| formula | space group | system | functional | remark | substitution energy E_sub [eV] |
|---|---|---|---|---|---|
| YClBr2 | No. 12 | Te dopant on a Br site, 1 in 16 | SevenNet-l3i5 (machine-learned potential) | doubtful: it includes the strain energy of another functional's geometry | 2.47 |
| Mo2SSe2Te | - | Sb substituting for Se (site 2 of 2) in a sheet, 1 in 12 | r2SCAN+D3(BJ)-ATM | - | 2.06 |